Compound & Symmetry & Case & Method & Remark & Result \\
\hline
Y2GaSi2 & Immm & (100) surface, 6.0 Å film & PBEsol & - & density of states within about 0.2 eV of the Fermi energy 0.718 states/eV per atom \\
ordered W$_{0.5}$Mo$_{0.5}$Ru$_3$ (10-10) & P-3m1, No. 164 & 9.4 Å thick film & r2SCAN & - & density of states within about 0.2 eV of the Fermi energy 0.864 states/eV per atom \\
Pd$_6$CuZn$_2$ (100) & Fmmm, No. 69 & 4.0 Å thick film & HSEsol & - & density of states within about 0.2 eV of the Fermi energy 0.263 states/eV per atom \\
CaAu$_2$Al (100) & Pnma, No. 62 & 3.7 Å thick film & PBEsol & doubtful & density of states within about 0.2 eV of the Fermi energy 0.605 states/eV per atom \\
Ba$_2$PtCu (11-20) & R3m, No. 160 & 8.9 Å thick film & vdW-DF3-opt2 & - & density of states within about 0.2 eV of the Fermi energy 0.845 states/eV per atom \\
Hf4GaAsN2 & P-6m2 & - & HSE06 & - & density of states within about 0.2 eV of the Fermi energy 0.272 states/eV per atom \\
Y$_6$GaAs$_2$ & - & film, in (10-10) orientation,, thickness t ≈ 14 Å (ordered-cell indices), Sc substitution at the outermost Y sites & HSE12s & - & density of states within about 0.2 eV of the Fermi energy 0.790 states/eV per atom \\
Hf$_2$V$_3$Fe (10-10) & P6$_3$/mmc, No. 194 & 13.3 Å thick film & BEEF-vdW & - & density of states within about 0.2 eV of the Fermi energy 1.058 states/eV per atom \\
Au$_3$Cu$_7$ & C2/m, No. 12 & - & HSE06 & - & density of states within about 0.2 eV of the Fermi energy 0.221 states/eV per atom \\
RbDyO$_2$ & R-3m, No. 166 & - & MS-B86bl & - & density of states within about 0.2 eV of the Fermi energy 1.068 states/eV per atom; Fermi velocity averaged over the Fermi surface 0.568 10⁵ m/s; spin polarization ratio near the Fermi energy -100 %; highest spin moment of any atom 4.758 μ_B \\
Ti4CuGa5 & P4/m & (110) surface, 17.5 Å film & r2SCAN & - & density of states within about 0.2 eV of the Fermi energy 0.654 states/eV per atom \\
TiRuRhZn & - & film, in (110) orientation,, thickness ≈ 8 Å, Pd substituted for the outermost Rh & HSE06 & doubtful & density of states within about 0.2 eV of the Fermi energy 0.430 states/eV per atom \\
MnFe$_2$PdNi$_2$ (110) & P4/mmm, No. 123 & 5.5 Å thick film & r2SCAN+rVV10 & - & density of states within about 0.2 eV of the Fermi energy 0.631 states/eV per atom; spin polarization ratio near the Fermi energy -56.47 %; highest spin moment of any atom 4.125 μ_B \\
Ti$_4$MoIr$_5$ & P4/mmm, No. 123 & - & r2SCAN & - & density of states within about 0.2 eV of the Fermi energy 0.836 states/eV per atom \\
VAu$_3$ (110) & P4/nmm, No. 129 & 11.0 Å thick film & PBEsol & - & density of states within about 0.2 eV of the Fermi energy 0.735 states/eV per atom \\
Pd$_2$NiTe$_2$ & Ibam, No. 72 & - & HSE06 & - & density of states within about 0.2 eV of the Fermi energy 0.465 states/eV per atom \\
HfV$_2$P (100) & Cmcm, No. 63 & 5.0 Å thick film & HSE06 & - & density of states within about 0.2 eV of the Fermi energy 0.647 states/eV per atom \\
Co2NiAl & R3m & - & r2SCAN & - & density of states within about 0.2 eV of the Fermi energy 0.674 states/eV per atom; spin polarization ratio near the Fermi energy -47.86 %; highest spin moment of any atom 1.976 μ_B \\
YbPt2B & P6222 & (11-20) surface, 6.2 Å film & r2SCAN+SOC & doubtful & density of states within about 0.2 eV of the Fermi energy 3.888 states/eV per atom \\
Zr$_3$Nb$_2$N$_5$ (100) & C2/m, No. 12 & 9.2 Å thick film & PBEsol & - & density of states within about 0.2 eV of the Fermi energy 0.533 states/eV per atom \\
Ta$_6$Mo (001) & I4/mmm, No. 139 & 11.5 Å thick film & optPBE-vdW & - & density of states within about 0.2 eV of the Fermi energy 0.998 states/eV per atom \\
V$_2$AuS$_4$ (110) & Imm2, No. 44 & 9.2 Å thick film & HSE06 & - & density of states within about 0.2 eV of the Fermi energy 0.142 states/eV per atom \\
Co$_2$PtSi$_2$ & - & film, in (100) orientation,, thickness: approx. 13 Å, indexing: ordered cell & HSE06 & - & density of states within about 0.2 eV of the Fermi energy 0.472 states/eV per atom \\
TaAsTe (100) & Immm, No. 71 & 5.4 Å thick film & PBEsol & - & density of states within about 0.2 eV of the Fermi energy 0.572 states/eV per atom \\